Calculations on a neutral phosphorus-site vacancy (5-fold site) in PaP2 (No. 129) (supercell of 24 atoms) with LDA+SOC yield a DOS near EF (about ±0.4 eV) of 1.192 states/eV per atom.
With HISS, we obtain for ordered Hf0.2Ti0.8C (No. 166) a DOS near EF (about ±0.4 eV) of 0.086 states/eV per atom.
With vdW-DF2, we obtain for Y3Cu2Au (No. 123) a DOS near EF (about ±0.4 eV) of 0.798 states/eV per atom.
With GGA-PBEsol, we obtain for Y5Ni2Bi (No. 69) a DOS near EF (about ±0.4 eV) of 1.039 states/eV per atom.
Calculations on a substitutional zinc impurity at the aluminum site in Ag2CuAl (No. 99) (1/8 substitution) with optPBE-vdW yield a DOS near EF (about ±0.4 eV) of 0.263 states/eV per atom.
Calculations on V3Pd5 (No. 65) with GGA-PBEsol yield a DOS near EF (about ±0.4 eV) of 1.094 states/eV per atom.
Calculations on neutral interstitial nitrogen in CaCu4In (No. 216) (supercell of 24 atoms) with DFT-LDA yield a DOS near EF (about ±0.4 eV) of 0.389 states/eV per atom.
With HISS+SOC, we obtain for Y2FeRu3As2P2 (C2) a DOS near EF (about ±0.4 eV) of 0.231 states/eV per atom and a mixing energy relative to YRu2AsP and YFe2AsP in the I4mm structure of 8.425 meV/atom.
Calculations on a neutral cobalt-on-palladium antisite in CoPdO3 (No. 148) (supercell of 40 atoms) with HSE06 hybrid DFT (remark: doubtful: the cells may be in different spin or electronic states, so their differences needn't come from the stated change) yield a DOS near EF (about ±0.4 eV) of 0.179 states/eV per atom and a total spin moment ms of the cell of 9 μB.
With r2SCAN meta-GGA, we obtain for Ga12Al4AsN13P2 (P3m1) (middle pair) a DOS near EF (about ±0.4 eV) of 0.034 states/eV per atom.
Calculations on a substitutional indium impurity at the iridium site in Ti3IrO (No. 140) (1/8 substitution) with GGA-PBEsol yield a DOS near EF (about ±0.4 eV) of 0.862 states/eV per atom.
With r2SCAN meta-GGA, we obtain for a neutral nickel-site vacancy (site 1 of 2) in NbNi4Al5 (No. 123) (supercell of 40 atoms) a DOS near EF (about ±0.4 eV) of 0.401 states/eV per atom.
Calculations on Ag12Sn2BiSb (No. 139) with r2SCAN meta-GGA yield a DOS near EF (about ±0.4 eV) of 0.275 states/eV per atom and a mixing energy relative to Ag6SnSb and Ag6SnBi in the P4/mmm structure of 0.664 meV/atom.
Calculations on a neutral copper-on-cobalt antisite (next to 6 Co, 4 Cu and 2 Ni) in Co4NiCu3 (No. 166) (supercell of 32 atoms) with GGA-PBEsol yield a DOS near EF (about ±0.4 eV) of 1.075 states/eV per atom, a spin polarization ratio near the Fermi energy of -65.30 %, a total spin moment ms of the cell of 25.51 μB and a largest local magnetic moment (spin contribution) of 1.626 μB.
Calculations on a substitutional silver impurity at the palladium site (5-fold site) in La2Pd3ZnSn4 (No. 21) (1/9 substitution) with HSE03 yield a DOS near EF (about ±0.4 eV) of 0.363 states/eV per atom.
With HSE06 hybrid DFT, we obtain for a substitutional zinc impurity at the cobalt site (site 1 of 6) in CoPd (No. 156) (Zn doping level: 5.56%) (remark: doubtful: the cells may be in different spin or electronic states, so their differences needn't come from the stated change) a DOS near EF (about ±0.4 eV) of 0.365 states/eV per atom, a spin polarization ratio near the Fermi energy of -22.16 %, a total spin moment ms of the cell of 39.52 μB and a largest local magnetic moment (spin contribution) of 2.340 μB.
With HSE06 hybrid DFT, we obtain for Ca5SbP2 (No. 69) a DOS near EF (about ±0.4 eV) of 0.250 states/eV per atom.
With HSE06 hybrid DFT, we obtain for Au substituting for Cu in MgCu2In (P63/mmc) (1 in 12) a DOS near EF (about ±0.4 eV) of 0.248 states/eV per atom.
Calculations on ordered Mg0.5Zn0.5Sc (No. 225) with TM yield a DOS near EF (about ±0.4 eV) of 0.900 states/eV per atom.
Calculations on ScNi2Ga (Fm-3m) with r2SCAN+rVV10 yield a DOS near EF (about ±0.4 eV) of 0.630 states/eV per atom.
With HSE06 hybrid DFT, we obtain for a substitutional chlorine impurity at the fluorine site in KCuF3 (No. 221) (Cl doping level: 8.33%) (remark: doubtful: the cells may differ in a second way, such as a distortion that only some of them made, so their differences needn't come from the stated change) a DOS near EF (about ±0.4 eV) of 0.171 states/eV per atom.
With HSE06 hybrid DFT, we obtain for As substituting for P in Ti4P3 (I-43d) (1 in 12) a DOS near EF (about ±0.4 eV) of 0.510 states/eV per atom.
With r2SCAN meta-GGA, we obtain for Cu substituting for Ir in VIr3 (Pm-3m) (1 in 24) a DOS near EF (about ±0.4 eV) of 0.641 states/eV per atom.
With r2SCAN+SOC, we obtain for neutral interstitial carbon in RhPdIn2 (No. 123) (supercell of 32 atoms) a DOS near EF (about ±0.4 eV) of 0.380 states/eV per atom.